Calculated properties

LiBC4O8 (space group Pnma) by DFT (r2SCAN) → distance to the next valence band 0.00 eV
Ho₃Cu₃Sb₄ (space group I-43d, no. 220) by DFT (r2SCAN) → distance to the next valence band 0.00 eV
Na₂SO₄ (space group Cmcm, no. 63) by DFT (r2SCAN) → distance to the next valence band 0.20 eV
Sr2NI (space group P63/mmc) by r²SCAN+rVV10 → distance to the next valence band 0.00 eV
C₁₄H₁₅NO₅ (space group P1, no. 1) by r²SCAN+rVV10 → distance to the next valence band 0.58 eV
Cs₂CeW₃O₁₂ (space group R-3m, no. 166) by DFT (r2SCAN) → distance to the next valence band 0.14 eV
K₅Li₂PrF₁₀ (space group Pnma, no. 62) by DFT (r2SCAN) → distance to the next valence band 0.00 eV
ThTaN3 (space group Pm-3m) by DFT (r2SCAN) → distance to the next valence band 0.00 eV
RbNiPaSe₃ (space group Cmcm, no. 63) by r²SCAN+rVV10 → distance to the next valence band 0.00 eV
BaSr₃Te₄ (space group Pm-3m, no. 221) by r²SCAN+rVV10 → distance to the next valence band 0.00 eV
CsNa₂AgCl₄ (space group Cmcm, no. 63) by r²SCAN+rVV10 → distance to the next valence band 0.00 eV
SrCu₂O₂ (space group I4₁/amd, no. 141) by DFT (r2SCAN) → distance to the next valence band 0.00 eV
MgSnP2O7 (space group P21/c) by DFT (r2SCAN) → distance to the next valence band 0.00 eV
SrPt₄P₆ (space group C2/c, no. 15) by DFT (r2SCAN) → distance to the next valence band 0.20 eV
Cs2AuH5 (space group I4mm) by DFT (r2SCAN) → distance to the next valence band 2.50 eV
RbNaZn2F6 (space group P4/mmm) by DFT (r2SCAN) → distance to the next valence band 0.00 eV
KCdCl₃ (space group Pnma, no. 62) by r²SCAN+rVV10 → distance to the next valence band 0.00 eV
Sr₆CaHf(BO₃)₆ (space group R-3, no. 148) by DFT (r2SCAN) → distance to the next valence band 0.00 eV
RbY₂AgSe₄ (space group Cmcm, no. 63) by r²SCAN+rVV10 → distance to the next valence band 0.08 eV
Al₅P₃S₃ (space group Pmm2, no. 25) by DFT (r2SCAN) → distance to the next valence band 0.31 eV
Ba6As2PN (space group P21/c) by r²SCAN+rVV10 → distance to the next valence band 0.00 eV
KLiCu2Se2 (space group P-3m1) by DFT (r2SCAN) → distance to the next valence band 0.00 eV
In₂Te₃ (space group Cc, no. 9) by r²SCAN+rVV10 → distance to the next valence band 0.25 eV
CsRuAgH₆ (space group Cm, no. 8) by DFT (r2SCAN) → distance to the next valence band 0.24 eV